First-principles data

Fe4 Ga1 Sc1 (space group No. 216) by DFT-r2SCAN (remark: metallic, and in good metals electrons carry most of the heat) => bulk over shear modulus 1.60, longitudinal sound speed 5.09 km/s, transverse sound speed 2.97 km/s, mean sound speed 3.29 km/s, Debye temperature 409 K, minimum lattice thermal conductivity 1.1 W/(m K)